DFT results

formula & symmetry & system & method & remark & result \\
\hline
3C-SiC & F-43m & B on Si's site next to C on Si's site, in its lowest form at each charge & DD-r²SCAN & not checked against measurements & lowest principal value of the elastic dipole (positive if it expands the crystal) (charge +1, Fermi level at the valence band top) -24.7 eV; middle principal value of the elastic dipole (positive if it expands the crystal) (charge +1, Fermi level at the valence band top) -21.9 eV; highest principal value of the elastic dipole (positive if it expands the crystal) (charge +1, Fermi level at the valence band top) -8.0 eV \\
addition channel of the gas-phase WOCl$_4$ + HCOOH reaction leading to W(HCOO)(OH)Cl$_4$ & - & - & transition-state theory with Eckart tunneling on ωB97M-V//ωB97X-D3(BJ) & not checked against measurements; may be far slower at low pressure & log10 of the reaction probability per collision (100 °C, high-pressure limit) -12.6; log10 of the reaction probability per collision (200 °C, high-pressure limit) -10.9; log10 of the reaction probability per collision (300 °C, high-pressure limit) -9.9; log10 of the reaction probability per collision (400 °C, high-pressure limit) -9.1 \\
(Ca, W) co-doped monoclinic HfO$_2$ (P21/c) with 3.12% Ca and 3.12% W on the cation sites & - & fully relaxed, single Hf$_{30}$CaWO$_{64}$ SQS & HSE06 on r²SCAN+rVV10 geometries & not checked against measurements & highest filled level relative to the polar Pca21 phase's (aligned at the anions) 0.00 eV; lowest empty level relative to the polar Pca21 phase's (aligned at the anions) -0.13 eV \\
aqueous cleavage of the Si-O bond of Si(CH3)2-O in the ring Si(CH3)2O(SiH2O)3 (a cluster model of a low-k organosilicate) by HF with H3O⁺ & - & with 3 extra waters treated explicitly, 1 mol L⁻¹ preassembled etchant, direct pathway involving no adduct & PBE0-D3(BJ)/SMD//B3LYP-D4 & this method missed its lab check & Gibbs energy of the reactant complex relative to the separated reactants (25 °C) 27.1 kJ/mol; Gibbs energy of the transition state relative to the separated reactants (Si-F forms, Si-O breaks and 3 H transfers, 25 °C) 92.9 kJ/mol; Gibbs energy of the product complex relative to the separated reactants (25 °C) 14.7 kJ/mol \\
gas-phase reaction Hf(MeCp)2(CH3)2 + cyclo[OSiH2OSiH2OSiH2] → Hf(OSiH2OSiH2OSiH2(cyclo[C(CH3)CHCHCHCH]))(MeCp)(CH3)2 & - & second reactant: a molecular model of a siloxane ring of three Si; surface modeled: silica & PBE0-D3(BJ)//ωB97X-D3(BJ) & not checked against measurements & reaction enthalpy at 298 K 50.4 kJ/mol \\
B4 ZnO & - & P substituting for O ($\mathrm{P_{O}}$), μ$_{tot}$(q = +6) = 1 μB, μ$_{tot}$(q = +5) = 0 μB & HISS & it has rearranged away from the named sites; the same atoms are lower as another defect; an unsure charge correction; such values missed their lab check & vertical emission energy if radiative (electron capture at charge +6) 1.71 eV; vertical photoionization energy (hole release from charge +6) 1.76 eV \\
amorphous oxide of In and Zn in the atomic ratio 5:1 & - & Zn atom (bonded to 4 O at 1.97 to 2.09 Å), defect-free, melt-quenched sample 3 & r²SCAN with semicore states & such values missed their lab check; a learned potential made the glass & quadrupole coupling C_Q of ⁶⁷Zn -23.7 MHz \\
monoclinic ZrO2 & P21/c & interstitial N, net spin 0 μB at charge -1 and 1 μB at charge -2 & DD-r²SCAN & a lower electronic state was found; one charge is never the lowest (negative U); one vibration describes it poorly; from an extrapolated curve; such values missed their lab check & Huang Rhys factor (charge -2, from the geometry of charge -1) 93 \\
abstraction Si(OCH$_3$)$_4$(g) + Cl(g) → Si(OCH$_2$)(OCH$_3$)$_3$(g) + HCl(g) & - & - & ωB97X-D3(BJ) & - & reaction entropy at 298 K and 1 bar 37.4 J/(mol K); zero-point contribution to the reaction enthalpy -19.8 kJ/mol \\
α-cristobalite SiO2(101) with 4.9 NH2 per nm² & - & etch step (*O)3Si(NH2) + HF(g) + H2O(g) → (*O)2SiF(NH2) + *OH + H2O(g) (HF breaking the Si-O back bond, with H2O as the proton's relay), 1.63 nm² cell & transition-state theory on RPBE//r²SCAN+rVV10 & r2SCAN+rVV10 missed its lab check on barriers; a lower path may exist; the products lie above the transition state; the surface is metastable, as it has a lower form & log10 of the rate constant of crossing the barrier in s⁻¹ (from the adsorbed state, 25 °C) -15.7; log10 of the rate constant of crossing the barrier in s⁻¹ (from the adsorbed state, 250 °C) -4.0; log10 of the rate constant of crossing the barrier in s⁻¹ (from the adsorbed state, 600 °C) 2.3 \\
non-crystalline In–Ga–Zn oxide with [In]:[Ga]:[Zn] = 1:4:1 & - & O atom (bonded to 3 Ga; 2.88 Å from the defect) at an O vacancy (charge +2; the missing O was bonded to 3 Ga; nearest metals Ga at 2.4 Å, Ga at 2.7 Å, Ga at 2.9 Å, Ga at 3.3 Å and Ga at 3.5 Å) & LAK on r²SCAN geometries & such values missed their lab check; a learned potential made the glass & quadrupole coupling C_Q of ¹⁷O 4.39 MHz \\
the reaction Ir(hfac)(CO)2(g) + 9/7 (CH3)3CNH2(g) → Ir(s) + 24/7 C2H2(g) + 9/7 HCN(g) + 4 CO(g) + 1/2 H2(g) + 6 HF(g) & - & hfac: hexafluoroacetylacetonate & RPBE//rev-vdW-DF2 & this method missed its lab check, putting depositions too far uphill & electronic reaction energy 10.68 eV; reaction free energy with each gas at 1 bar (200 °C) 0.00 eV; reaction free energy with each gas at 1 bar (300 °C) -1.98 eV; reaction free energy with each gas at 1 bar (400 °C) -3.97 eV \\